formula; method; bulk modulus B0 [GPa]; experiment
rock-salt indium(III) arsenide; PET-OMat-S (machine-learned potential); 64; bulk modulus = 40.6 GPa (6-coordinate, high-pressure phase)